DFT results

NbRu3Co2Al4 [P4mm], (110)-oriented surface, 6.4 Å thick
functional: r²SCAN
vacuum work function: 4.7 eV